Calculated properties

According to DD-r2SCANH+SOC, a zinc-on-mercury substitution in Ca2HgI4 in R-3m, #166 (substitution level 1/4) has a computed maximum bandgap in the neighbourhood of the Fermi energy of 3.638 eV and a computed gap between the highest occupied and lowest unoccupied levels of 3.638 eV. At the PET-OMat-S (machine-learned potential) level, As substituting for Sn in kesterite Cu2ZnSnSe4 in I-4 (1 in 5) shows a ΔE_sub of 1.20 eV. According to DFT (r2SCAN), a platinum-on-cobalt substitution in Ti2Co6B in Fm-3m, #225 (substitution level 1/24) (remark: doubtful) has a lattice parameter along the a axis of 7.327 angstrom, a d_avg (doped site to nearest atom) of 2.042 angstrom and a per-atom volume change ΔV/V_0 of 1.514 %. At the BEEF-vdW level, a neutral Ga-on-Cu antisite (4-fold site) in YCu2Ga2 in P4/nmm (30-atom cell, from the pure elements) (remark: doubtful: it includes the strain energy of another functional's geometry) shows an E_form of -0.29 eV. According to r2SCAN+D3(BJ), an ultrathin sheet of Hf4S7Se in Cm, #8 (1L) has an average nearest-neighbour interatomic distance of 2.549 angstrom, a vertical distance between the top and bottom atoms of 3.092 angstrom, a lattice parameter along the a axis of 3.655 angstrom and a lattice parameter b of 12.64 angstrom. At the optB88-vdW level, Ta3Si in I-4, #82 (remark: doubtful: it includes the strain energy of another functional's geometry) shows a ΔH_f of -0.35 eV/atom. Measurements on Ta3Si (P42/n) find a formation enthalpy of -154 kJ/mol (298 K). At the mTASK level, Cs2KInCl6(110) surface in Fm-3m, #225 (film thickness 15.4 Å) shows a computed E_g of 5.48 eV. According to r2SCAN+SOC, Pt4CuGa(100) surface in C2/m, #12 (film thickness 22.0 Å) (remark: doubtful: it includes the strain energy of another functional's geometry) has a surface energy of 1.82 J m-2.